{"formula": "Si(001)-(2×1) with spectator H adatoms and a single Ge atom in the closest equivalent top-layer site without a direct bond to the reaction site", "case": "reaction Si2H6(g) → SiH3* + SiH3* (dissociative adsorption) at the two atoms of one dimer (bare Si and bare Si), 2.36 nm² supercell", "xc": "r2SCAN+rVV10", "Si-Si distance at the transition state (a bond that the reaction forms, shorter of two) [Å]": 2.83, "Si-Si distance at the transition state (a bond that the reaction forms, longer of two) [Å]": 3.29, "transition-state interatomic distance of the Si–Si bond broken in the reaction [Å]": 2.45, "lower bound on the imaginary mode frequency at the first-order saddle point [cm⁻¹]": 124}
{"formula": "Ge-doped InP (F-43m, 6.25% of In sites substituted, 1.2×10²¹ cm⁻³)", "case": "neutral dopants in a periodic supercell, lattice constants fixed at the undoped r2SCAN+rVV10 values, without SOC", "xc": "HSE06 on r2SCAN geometries", "remark": "not checked against measurements", "calculated band gap Eg of the undoped host [eV]": 1.393}
{"formula": "4H-SiC", "case": "Ni-on-C substitution, lattice site of multiplicity 2 and Wyckoff letter a, bonded to 4 Si, bond lengths averaging 1.89 Å", "xc": "r2SCAN with HSE06 band edges", "remark": "such peaks were too low in GaN; this method missed its lab check on levels", "emission peak energy for radiative electron capture in charge state +2 [eV]": 0.94}
{"formula": "splitting of a free Mo(SiH3)F5 molecule into neutral Mo(SiH3)F4 and F fragments", "xc": "B2GP-PLYP-D3(BJ)//ωB97X-D3(BJ)", "remark": "not checked against measurements", "energy required to break the bond at T = 0 K [eV]": 3.50}
{"formula": "(110)-oriented Si surface capped with H atoms", "case": "reaction CH3(g) + H* → CH4(g) (abstraction by a radical) at a surface Si atom, cell area 1.25 nm²", "xc": "transition-state theory on HSE06-D3(BJ)//r2SCAN+rVV10 with a ωB97M-V cluster correction", "remark": "r2SCAN+rVV10 missed its lab check on barriers", "common logarithm of the reaction rate in s⁻¹ per open site under 1 Torr of reactant gas at 400 °C": 3.3, "common logarithm of the reaction rate in s⁻¹ per open site under 1 Torr of reactant gas at 600 °C": 3.6, "common logarithm of the reaction rate in s⁻¹ per open site under 1 Torr of reactant gas at 800 °C": 3.8, "common logarithm of the reaction rate in s⁻¹ per open site under 1 Torr of reactant gas at 1000 °C": 4.0}
{"formula": "third intermediate in the aqueous cleavage of the Si-O bond of SiF3-OGe(OH)3 (a cluster model of SiGe's oxide) by HF with H3O⁺", "case": "3 further explicit waters, etchant at 1 mol/L, its parts already together, associative path; at this point: adduct", "xc": "B3LYP-D4/C-PCM", "d(Si–O) for the bond to the leaving group [Å]": 1.882}
{"formula": "polar orthorhombic (Pca21) ZrO2 with Ce on 6.25% of the cation sites", "case": "(111) film at -1% biaxial strain, one quasi-random Zr30Ce2O64 cell, uniform polarization reversal through the tetragonal structure", "xc": "r2SCAN meta-GGA", "remark": "not checked against measurements", "ΔEsw (switching barrier) [meV per formula unit]": 33.7, "end-point energy difference of the switching path (final minus initial) at fixed dopant arrangement [meV per formula unit]": 5.2, "spontaneous polarization Ps (half the switched charge along c) [μC cm⁻²]": 51.1}
{"formula": "CF on the 0.25 ML fcc-O (2×2) precovered Ir(111) surface", "case": "undissociated, 0.98 molecules/nm²", "xc": "RPBE", "remark": "not checked against measurements; at best metastable, as a reacted form is lower in r2SCAN+rVV10; a bond of the surface opens", "energy of adsorption, negative when adsorption is favorable [eV]": -4.99}
{"formula": "amorphous form of InGaZnO4", "case": "In atom (neighbours O at 2.11, 2.17, 2.20, 2.25 and 2.30 Å; H at 1.92 Å; nearest metal Ga at 3.11 Å; 1.92 Å from the defect) at an O vacancy holding one H (charge +1; as H on metal; the missing O was bonded to 3 In and 1 Ga; nearest metals In at 2.2 Å, Ga at 2.3 Å, In at 2.3 Å, In at 2.7 Å and Ga at 3.6 Å)", "xc": "r2SCAN meta-GGA", "remark": "such values missed their lab check, which had only other elements; a learned potential made the glass", "¹¹⁵In C_Q [MHz]": 150, "EFG asymmetry parameter η": 0.52}
{"formula": "dried non-crystalline SiO2 featuring exposed, strained Si sites and free OH groups at an areal density of 1.4 nm⁻²", "case": "reaction O-H* + Ru(tmm)(CO)3 → O-Ru(CO)3(tmm·H)* (Ru(tmm)(CO)3 = tricarbonyl(trimethylenemethane)ruthenium), cell footprint 1.45 nm², gas pressure set to 10 Pa", "xc": "transition-state theory on r2SCAN+rVV10", "remark": "this method missed its lab check on sticking probabilities; a lower path may exist; one patch of a glass that a learned potential made; the product can fall back, so it assumes a further step that takes 1 s; the saddle covers only part of the step; the saddle may be that of another motion; the slab has a lower form", "log10 of the site-normalised net rate (s⁻¹) at 150 °C, parallel reactions not considered": -4.9, "log10 of the site-normalised net rate (s⁻¹) at 250 °C, parallel reactions not considered": -6.5, "log10 of the site-normalised net rate (s⁻¹) at 350 °C, parallel reactions not considered": -7.7, "log10 of the site-normalised net rate (s⁻¹) at 450 °C, parallel reactions not considered": -8.5}
{"formula": "the aqueous cleavage of the Si-Br bond of Si(SiH3)3-Br (a cluster model of silicon after a halogen's etch) by HF", "case": "no further explicit waters, etchant at 1 mol/L, direct path with no adduct", "xc": "ωB97M-V/C-PCM//B3LYP-D4", "remark": "this method missed its lab check", "ΔG‡ at 25 °C (maximum rise in G from the reactants or any prior minimum) [kJ/mol]": 147.1, "log10 of the per-bond transition state theory rate in s⁻¹ at 25 °C in 1 M etchant": -13.0}
{"formula": "anatase TiO2", "sg": "I41/amd, tetragonal", "case": "Mn interstitial", "xc": "DD-RSH-CAM", "remark": "a lower state may be missing; a further charge may be stable; this method missed its lab check", "lowest value of q among the stable charge states [e]": 0.00}
{"formula": "V_O near the a-HfO2/a-Al2O3 interface", "case": "at a depth of 0.5 Å in amorphous Al2O3 from interface 2, with 2 Al and 1 Hf nearest neighbors", "xc": "HISS", "remark": "one site in one model; a metastable level in HSE06; the glass itself may hold the carrier; the same calculation in HSE06 missed its lab check", "0/-1 CTL referenced to the VBM of amorphous HfO2 [eV]": 5.78, "-1/-2 CTL referenced to the VBM of amorphous HfO2 [eV]": 5.61}
{"formula": "amorphous Al2O3 surface bearing 7.2 OH groups per nm²", "case": "reaction O-H* + WCl5 → O-WCl4* + HCl at a full inhibitor layer of bis(dimethylamino)dimethylsilane (bound by SiMe2(NMe2)2 + H* → SiC4H12N* + C2H7N; 1.8 per nm²), less one molecule per cell,, surface cell area 1.11 nm²", "xc": "rev-vdW-DF2//r2SCAN+rVV10", "remark": "not checked against measurements; one patch of a glass that a learned potential made; the slab has a lower form", "saddle-point energy relative to the isolated reactants [eV]": -1.09, "Ea from the adsorbed state [eV]": 0.59, "transition-state destabilization by the inhibitor (positive if raised), inhibited minus uninhibited surface at their respective best sites [eV]": 0.11, "energy of the adsorbed products relative to the separated reactants [eV]": -1.83, "ΔE, separated reactants → separated products [eV]": -1.45}
{"formula": "wurtzite ZnO with 66.7% Mg on the cation sublattice", "case": "film orientation (0001), -1% biaxial strain, single quasi-random Mg32Zn16O48 supercell, mono-domain", "xc": "DFT-LDA", "remark": "not checked against measurements", "piezoelectric coefficient e33 [C/m2]": 1.49, "piezoelectric coefficient e31 [C/m2]": -0.72, "piezoelectric coefficient e15 [C/m2]": -0.51, "e31,f piezoelectric coefficient of a substrate-clamped film [C/m2]": -1.56}
{"formula": "clean, distorted cubic TaN(100) surface", "case": "surface Ta atom (bonded to H and 5 N, and to Si of the adsorbate; 0.6 Å below the adsorbate-free surface's top heavy atom; one of 2 alike) beside reacted Si2H6 (split into 2 × SiH3 (on Ta)), surface concentration Γ = 0.65 nm⁻²", "xc": "PBEsol ΔSCF on r2SCAN+rVV10 geometries", "remark": "its lab check passed, but had no case like this; the thin slab distorts; the surface is metastable, as it has a lower form; the slab is probably too thin, so it may be 0.4 eV off; its calibration, in a metal, may not carry over; other products may be lower", "Ta 4f7/2 XPS peak position on a Fermi-referenced binding-energy scale calibrated with one measured line [eV]": 23.62}
{"formula": "SiO2-on-silicon system with (110) substrate orientation", "case": "Si atom (bonded to 1 H at 1.59 Å and 3 Si at 2.34 to 2.35 Å; bonded to the added H; 8.7 Å into the Si from the interface) at interstitial H (charge +1; 7.6 Å into the Si from the interface) in a stack", "xc": "HSE06 ΔSCF", "remark": "atoms' shifts narrowly missed their lab check; one small model of the interface; the frozen core made Si's shifts 12% too large in test molecules", "Si 2p BE shift (zero at the mean line inside defect-free Si) [eV]": 1.15}
{"formula": "AlBrCl2* → AlBrCl* + Cl* on the Al-terminated Al3Ta(110) surface", "xc": "harmonic transition-state theory on rev-vdW-DF2", "remark": "this method missed its lab check on barriers", "log10 k_fwd (s⁻¹) at 200 °C": 7.7, "log10 k_fwd (s⁻¹) at 300 °C": 8.7, "log10 k_fwd (s⁻¹) at 400 °C": 9.3, "log10 of the reverse rate coefficient in s⁻¹ per surface site at 300 °C, for unit coverages of the reacting species": 12.0, "reactive sticking coefficient at 300 °C (log10)": 0.0}
{"formula": "the reaction CH3CCH2* → CH2CCH2* + H* on Cu(111)", "xc": "rev-vdW-DF2", "remark": "this method missed its lab check", "activation energy from the adsorbed reactant [eV]": 0.99}
{"formula": "baddeleyite (ZrO2)", "case": "Os-on-Zr substitution, spin magnetic moments of 1 and 0 μB in charge states -3 and -4, respectively, metastable in charge state -3", "xc": "HSE06 hybrid DFT", "remark": "one charge is never the lowest (negative U); such energies were too low in their lab check", "vertical luminescence energy for conduction-band electron capture, initial defect charge -3 [eV]": 0.26, "vertical photoionisation energy for electron release from charge state -4 [eV]": 2.04}
{"formula": "the reaction CH2CHCCH* → CHCHCCH* + H* on Si-terminated IrSi(011) (axes b < a < c)", "xc": "harmonic transition-state theory on optB88-vdW//rev-vdW-DF2", "remark": "the same calculation in rev-vdW-DF2 missed its lab check on barriers", "log10 k_fwd (s⁻¹) at 200 °C": 6.6, "log10 k_fwd (s⁻¹) at 300 °C": 7.7, "log10 k_fwd (s⁻¹) at 400 °C": 8.5, "log10 of the reverse rate coefficient in s⁻¹ per surface site at 300 °C, for unit coverages of the reacting species": 7.5, "reactive sticking coefficient at 300 °C (log10)": 0.0}
{"formula": "Rh", "sg": "Fm-3m, cubic", "case": "suspended (111)-oriented film, 0.66 nm in thickness,, slab of 3 atomic layers, ordered O adlayer (8 atoms/nm²) on the top surface, 300 K, transport along [10-1]", "xc": "PBEsol on rescaled r2SCAN geometries", "remark": "not checked against measurements; functionals differ widely on its moments", "ballistic Landauer conductance per unit width at μ − EF = -0.2 eV [G₀/nm]": 13.9, "ballistic Landauer conductance per unit width at μ − EF = -0.1 eV [G₀/nm]": 12.7, "ballistic Landauer conductance per unit width at μ − EF = +0.1 eV [G₀/nm]": 12.6, "ballistic Landauer conductance per unit width at μ − EF = +0.2 eV [G₀/nm]": 12.2}
{"formula": "amorphous In-Ga-Zn oxide (In:Ga:Zn = 3:2:1)", "case": "O atom (bonded to 3 In and 1 Ga; 3.64 Å from the defect) at an O vacancy (charge 0; the missing O was bonded to 2 In and 2 Ga; nearest metals In at 1.9 Å, Ga at 2.2 Å, In at 2.3 Å, Ga at 2.4 Å and In at 2.9 Å)", "xc": "LAK on r2SCAN geometries", "remark": "such values missed their lab check; a learned potential made the glass; the sign means little, as η is near 1", "NQCC C_Q for ¹⁷O [MHz]": -3.09}
{"formula": "amorphous In-Ga-Zn oxide (In:Ga:Zn = 4:1:1)", "case": "O atom (bonded to 3 In; 3.47 Å from the defect) at interstitial H (charge +1; as a hydroxyl; nearest metals In at 2.4 Å, In at 2.8 Å, In at 2.8 Å, In at 2.9 Å and Ga at 3.0 Å)", "xc": "HSE06 on r2SCAN geometries", "remark": "such values missed their lab check; a learned potential made the glass", "NQCC C_Q for ¹⁷O [MHz]": 3.75}
{"formula": "the aqueous cleavage of the Si-C bond of SiF3-CH3 (a cluster model of a low-k organosilicate) by F⁻", "case": "1 further explicit water, etchant at 1 mol/L, associative path", "xc": "ωB97M-V/C-PCM//B3LYP-D4", "remark": "this method missed its lab check; no saddle was found, so a constrained structure stands in for it; in ωB97M-V/SMD it lies below a neighboring minimum, so is no barrier from that side; with so few waters the separated reactants lie too high, so the etchant seems too reactive", "relative Gibbs energy of TS1 (Si-F formation, 25 °C, separated reactants taken as zero) [kJ/mol]": 29.7}
{"formula": "AlAs", "case": "Cu-on-Al substitution", "xc": "r2SCAN with HSE06 band edges + a polaron self-interaction correction", "remark": "this method missed its lab check on levels", "0–0 transition energy for electron capture starting from charge state -1 [eV]": 0.65, "Franck-Condon shift dFC for capture of an electron by a center of charge -1 [eV]": 0.16, "mean energy of the phonons coupled to electron capture by a center of charge -1 [meV]": 38, "HR factor S, lower limit (e⁻ capture, charge state -1)": 4.1, "classical barrier for nonradiative electron capture in the -1 charge state [eV]": 0.39, "FWHM at room temperature of the luminescence from electron capture by a centre of charge -1 [eV]": 0.23}
{"formula": "H_i in a-Ga-Zn-O (Ga:Zn = 1:1)", "case": "mean across sites, EF at CBM, reservoir ½H2", "xc": "HSE06 hybrid DFT", "remark": "a learned potential made the glass; not checked against measurements; some of its traps are shallow in r2SCAN, and may ionise in a larger cell", "E^f (q = -1) [eV]": 0.34}
{"formula": "amorphous HfO2 with 6.7 OH per nm²", "case": "methoxo(methyl)bis(methylcyclopentadienyl)hafnium adsorbed on a full inhibitor layer of acetic acid (bound by AcOH + OH* → C2H3O2* + H2O; 6.7 per nm²), 1.19 nm² cell, gas at 10 Pa", "xc": "transition-state theory on r2SCAN+rVV10", "remark": "not checked against measurements; one patch of a glass that a learned potential made; with estimated vibrations", "log10(θ) at adsorption-desorption equilibrium for the intact molecule, 250 °C, reactions ignored": -7.3}
{"formula": "the gas-phase reaction Cr(CO)6 → Cr(CO)5 + CO", "xc": "a collision-limit estimate on ωB97M-V//PBE0-D3(BJ)", "remark": "not checked against measurements", "log10 of an upper bound on the high-pressure rate constant in s⁻¹ at 200 °C": 1.1, "log10 of an upper bound on the high-pressure rate constant in s⁻¹ at 300 °C": 4.2, "log10 of an upper bound on the high-pressure rate constant in s⁻¹ at 400 °C": 6.4}
{"formula": "gaseous Zn(OEt)⁻", "case": "singlet, anion of: ethoxozinc", "xc": "ωB97X-D3(BJ)", "ZPE correction [eV]": 1.845}
{"formula": "short-circuited Pt(111)/wurtzite Al0.67Sc0.33N(0001)/Pt(111) capacitor", "case": "8 cation planes thick, ordered alloy with zigzag chains of the rarer cation, at -1% biaxial strain, fcc Pt strained to fit the film, abrupt single-domain model", "xc": "LDA on r2SCAN+rVV10 geometries", "remark": "not checked against measurements", "electric field across the film thickness (negative when opposing the polarisation) [MV/cm]": 1.8}
{"formula": "Co substituting for Si at the Σ11 (113)[1-10] symmetric tilt grain boundary in fluorite CoSi2", "case": "segregant areal density 1.07 nm^-2", "xc": "r2SCAN meta-GGA", "shortest Co-Si contact [Å]": 2.14, "smallest distance between two Co atoms [Å]": 2.32, "change in grain boundary normal expansion with respect to the clean boundary [Å]": -0.01}